## silicon, Al–Au complex (Al_Si–Au_Si), charge -1, spin 1/2, about Cs symmetry, nucleus: Si with 3 Si at 2.32 to 2.36 Å and 1 Au at 2.36 Å, 4.11 Å from the atom with the most spin
DD-PBE0 on HSE06 geometries results
remark: rough, as it's sensitive to the k-mesh; the isotropic part lacks core polarization
²⁹Si a_iso: 18.9 MHz
²⁹Si anisotropic hyperfine parameter b (with A∥ = a + 2b): 1.19 MHz